Computed values

HSE06 on r2SCAN geometries gives a Zn atom (bonded to 4 O; 2.93 Å from the defect) at interstitial H (charge -1; as a hydroxyl; nearest metals In at 2.5 Å, In at 2.8 Å, In at 2.8 Å, Ga at 2.8 Å and Zn at 2.9 Å) in amorphous mixed oxide of indium, gallium and zinc in the atomic proportions 10:1:1 (remark: such values missed their lab check; a learned potential made the glass; it may ionize in a larger cell; metals trap two of the electrons, and in HSE06 such forms are almost never as stable as charge +1; includes a lasting rearrangement of the glass) a QCC C_Q for Zn-67 of -17.7 MHz. LAK on r2SCAN geometries gives a Zn atom (bonded to 4 O; 2.41 Å from the defect) at an O vacancy holding two H (charge +2; as one H on metal and a hydroxyl; the missing O was bonded to 2 In and 1 Ga; nearest metals Ga at 1.7 Å, In at 2.1 Å, Zn at 3.2 Å, In at 3.3 Å and Zn at 3.4 Å) in amorphous mixed oxide of indium, gallium and zinc in the atomic proportions 5:1:6 (remark: such values missed their lab check; a learned potential made the glass) a QCC C_Q for Zn-67 of 24.2 MHz. LAK on r2SCAN geometries predicts that a Zn atom (bonded to 5 O; 2.59 Å from the defect) at interstitial H (charge -1; as a hydroxyl; nearest metals Zn at 2.3 Å, Zn at 2.6 Å, In at 2.9 Å, In at 3.0 Å and In at 3.3 Å) in a-InGaZnO<sub>4</sub> at a low density of 5.24 g/cm³ (remark: such values missed their lab check; a learned potential made the glass; metals trap two of the electrons, and in HSE06 such forms are almost never as stable as charge +1) has a QCC C_Q for Zn-67 of -14.6 MHz. HSE06 on r2SCAN geometries predicts that a Zn atom (neighbours O at 1.92, 2.09 and 2.13 Å; H at 1.54 Å; nearest metal Zn at 3.04 Å; 1.54 Å from the defect) at an O vacancy holding one H (charge -1; as H on metal; the missing O was bonded to 1 In, 2 Ga and 1 Zn; nearest metals Ga at 1.3 Å, In at 1.7 Å, Zn at 2.7 Å, Ga at 3.1 Å and Zn at 3.3 Å) in amorphous mixed oxide of indium, gallium and zinc in the atomic proportions 2:1:3 (remark: such values missed their lab check; a learned potential made the glass; metals trap two of the electrons, and in HSE06 such forms are almost never as stable as charge +1) has a QCC C_Q for Zn-67 of -39.6 MHz and a η (EFG) of 0.30. r2SCAN predicts that a Zn atom (bonded to 3 O; 3.44 Å from the defect) at an O vacancy holding two H (charge 0; as two H on metals; the missing O was bonded to 1 In, 1 Ga and 2 Zn; nearest metals In at 1.9 Å, Zn at 2.4 Å, Zn at 2.4 Å, Ga at 2.7 Å and Zn at 3.4 Å) in amorphous mixed oxide of indium, gallium and zinc in the atomic proportions 1:1:2 (remark: such values missed their lab check; a learned potential made the glass; includes a lasting rearrangement of the glass) has a QCC C_Q for Zn-67 of 50.9 MHz and a η (EFG) of 0.57. HSE06 on r2SCAN geometries gives a Zn atom (bonded to 4 O; 2.51 Å from the defect) at interstitial H (charge +1; as a hydroxyl; nearest metals Zn at 2.5 Å, In at 2.6 Å, Ga at 2.6 Å, In at 2.7 Å and In at 3.0 Å) in amorphous mixed oxide of indium, gallium and zinc in the atomic proportions 4:1:1 (remark: such values missed their lab check; a learned potential made the glass) a QCC C_Q for Zn-67 of 21.2 MHz. r2SCAN gives a Zn atom (bonded to 5 O; 3.78 Å from the defect) at an O vacancy holding one H (charge -1; as H on metal; the missing O was bonded to 1 In and 3 Zn; nearest metals Zn at 1.6 Å, Zn at 1.8 Å, In at 2.0 Å, Zn at 2.1 Å and Zn at 3.5 Å) in amorphous mixed oxide of indium, gallium and zinc in the atomic proportions 1:1:4 (remark: such values missed their lab check; a learned potential made the glass; it may ionize in a larger cell; metals trap two of the electrons, and in HSE06 such forms are almost never as stable as charge +1) a QCC C_Q for Zn-67 of 31.0 MHz and a η (EFG) of 0.61. HSE06 on r2SCAN geometries predicts that a Zn atom (bonded to 4 O at 1.94 to 2.03 Å) in amorphous In-Zn mixed oxide with a molar In-to-Zn ratio of 1:5 (pristine, quenched model 2) (remark: such values missed their lab check; a learned potential made the glass) has a QCC C_Q for Zn-67 of 20.2 MHz. LAK on r2SCAN geometries predicts that a Zn atom (bonded to 4 O at 1.95 to 2.00 Å) (the higher in coupling of 2 such) in amorphous In-Zn oxide (In:Zn = 1:2) (defect-free, quenched sample 1) (remark: such values missed their lab check; a learned potential made the glass; the sign means little, as η is near 1) has a QCC C_Q for Zn-67 of 10.9 MHz. r2SCAN predicts that a Zn atom (bonded to 4 O; 3.37 Å from the defect) at an O vacancy holding one H (charge +1; as H on metal; the missing O was bonded to 1 In and 2 Ga; nearest metals Ga at 1.8 Å, In at 2.1 Å, Ga at 2.8 Å, Ga at 3.2 Å and Ga at 3.2 Å) in amorphous mixed oxide of indium, gallium and zinc in the atomic proportions 1:3:2 (remark: such values missed their lab check; a learned potential made the glass) has a QCC C_Q for Zn-67 of 20.9 MHz and a η (EFG) of 0.34. HSE06 on r2SCAN geometries gives a Zn atom (bonded to 4 O; 3.12 Å from the defect) at interstitial H (charge -1; as H on metal; nearest metals Zn at 1.8 Å, In at 1.9 Å, In at 2.8 Å, Zn at 3.1 Å and Ga at 3.3 Å) in amorphous mixed oxide of indium, gallium and zinc in the atomic proportions 3:1:2 (remark: such values missed their lab check; a learned potential made the glass; usually not the lowest form at this charge) a QCC C_Q for Zn-67 of -16.1 MHz. r2SCAN predicts that a Zn atom (bonded to 4 O; 2.67 Å from the defect) at interstitial H (charge +1; as a hydroxyl; nearest metals Zn at 2.3 Å, Zn at 2.4 Å, Zn at 2.5 Å, Zn at 2.7 Å and Zn at 2.7 Å) in amorphous Ga-Zn mixed oxide with a molar Ga-to-Zn ratio of 1:5 (remark: such values missed their lab check; a learned potential made the glass; includes a lasting rearrangement of the glass; the sign means little, as η is near 1) has a QCC C_Q for Zn-67 of 17.2 MHz and a η (EFG) of 0.97. LAK on r2SCAN geometries gives a Zn atom (bonded to 4 O; 3.95 Å from the defect) at an O vacancy holding one H (charge -1; as H on metal; the missing O was bonded to 1 In, 1 Ga and 1 Zn; nearest metals Ga at 1.8 Å, Zn at 2.0 Å, In at 2.5 Å, Zn at 3.0 Å and Zn at 3.3 Å) in amorphous mixed oxide of indium, gallium and zinc in the atomic proportions 2:1:2 (remark: such values missed their lab check; a learned potential made the glass; it may ionize in a larger cell; metals trap two of the electrons, and in HSE06 such forms are almost never as stable as charge +1; includes a lasting rearrangement of the glass) a QCC C_Q for Zn-67 of 18.3 MHz. HSE06 on r2SCAN geometries gives a Zn atom (bonded to 4 O; 3.43 Å from the defect) at an O vacancy holding one H (charge -1; as H on metal; the missing O was bonded to 3 In and 1 Zn; nearest metals Zn at 1.8 Å, In at 2.2 Å, In at 2.7 Å, In at 2.8 Å and In at 3.4 Å) in amorphous In-Ga-Zn oxide (In:Ga:Zn = 2:1:1) (remark: such values missed their lab check; a learned potential made the glass; it may ionize in a larger cell; metals trap two of the electrons, and in HSE06 such forms are almost never as stable as charge +1) a QCC C_Q for Zn-67 of 25.4 MHz. HSE06 on r2SCAN geometries predicts that a Zn atom (bonded to 3 O and 1 H; to 4 O without the defect; 1.73 Å from the defect) at an O vacancy holding one H (charge -1; as H on metal; the missing O was bonded to 3 In and 1 Zn; nearest metals In at 1.7 Å, Zn at 2.0 Å, Zn at 2.2 Å, Zn at 2.7 Å and Zn at 3.0 Å) in amorphous In-Zn mixed oxide with a molar In-to-Zn ratio of 1:3 (remark: such values missed their lab check; a learned potential made the glass; it may ionize in a larger cell; metals trap two of the electrons, and in HSE06 such forms are almost never as stable as charge +1) has a QCC C_Q for Zn-67 of 15.5 MHz. LAK on r2SCAN geometries gives a Zn atom (bonded to 4 O; 3.88 Å from the defect) at interstitial H (charge -1; as H on metal; nearest metals Ga at 1.5 Å, Ga at 1.9 Å, Ga at 3.1 Å, Ga at 3.6 Å and In at 3.8 Å) in amorphous mixed oxide of indium, gallium and zinc in the atomic proportions 2:3:1 (remark: such values missed their lab check; a learned potential made the glass; usually not the lowest form at this charge; includes a lasting rearrangement of the glass) a QCC C_Q for Zn-67 of 24.0 MHz. LAK on r2SCAN geometries predicts that a Zn atom (bonded to 4 O at 1.91 to 2.06 Å) in amorphous Ga-Zn oxide (Ga:Zn = 1:2) (defect-free, quenched sample 1) (remark: such values missed their lab check; a learned potential made the glass) has a QCC C_Q for Zn-67 of 23.0 MHz. r2SCAN with semicore states predicts that a Zn atom (bonded to 4 O at 1.94 to 2.04 Å) in amorphous mixed oxide of indium, gallium and zinc in the atomic proportions 5:1:3 (pristine, quenched model 2) (remark: such values missed their lab check; a learned potential made the glass) has a QCC C_Q for Zn-67 of 18.5 MHz. HSE06 on r2SCAN geometries predicts that a Zn atom (bonded to 4 O; 2.27 Å from the defect) at an O vacancy (charge +2; the missing O was bonded to 2 Ga and 2 Zn; nearest metals Ga at 1.8 Å, Zn at 2.3 Å, Zn at 2.6 Å, Ga at 2.6 Å and Zn at 3.0 Å) in amorphous Ga-Zn mixed oxide with a molar Ga-to-Zn ratio of 2:1 (remark: such values missed their lab check; a learned potential made the glass; includes a lasting rearrangement of the glass) has a QCC C_Q for Zn-67 of 36.1 MHz. LAK on r2SCAN geometries predicts that a Zn atom (bonded to 4 O; to 5 O without the defect; 2.28 Å from the defect) at an O vacancy holding two H (charge +2; as one H on metal and a hydroxyl; the missing O was bonded to 3 In and 1 Zn; nearest metals Zn at 1.9 Å, In at 2.2 Å, In at 2.2 Å, In at 2.7 Å and Zn at 3.3 Å) in amorphous In-Zn mixed oxide with a molar In-to-Zn ratio of 1:1 (remark: such values missed their lab check; a learned potential made the glass; the structure isn't a minimum in HSE06) has a QCC C_Q for Zn-67 of -18.3 MHz. HSE06 on r2SCAN geometries gives a Zn atom (bonded to 4 O at 1.93 to 2.09 Å) in amorphous In-Zn mixed oxide with a molar In-to-Zn ratio of 2:1 (pristine, quenched model 1) (remark: such values missed their lab check; a learned potential made the glass) a QCC C_Q for Zn-67 of -22.4 MHz. LAK on r2SCAN geometries predicts that a Zn atom (bonded to 4 O; 2.56 Å from the defect) at an O vacancy holding two H (charge +2; as one H on metal and a hydroxyl; the missing O was bonded to 1 In and 3 Zn; nearest metals In at 2.0 Å, Zn at 2.1 Å, Zn at 2.3 Å, Zn at 2.8 Å and Zn at 3.1 Å) in amorphous mixed oxide of indium, gallium and zinc in the atomic proportions 3:1:1 (remark: such values missed their lab check; a learned potential made the glass) has a QCC C_Q for Zn-67 of 8.5 MHz.